Computed values

[HSE06] Lu₂ScAlO₆ in C2/m, Y at the Sc position, 1 in 4: calculated maximum gap around the Fermi energy = 5.373 eV, calculated occupied-unoccupied gap = 5.373 eV
[PBEsol] ordered Mg₀.₅Zn₀.₅Sc₂O₄ in R3m, Li at the Zn position, 1 in 4: calculated maximum gap around the Fermi energy = 3.958 eV, calculated occupied-unoccupied gap = 0.000 eV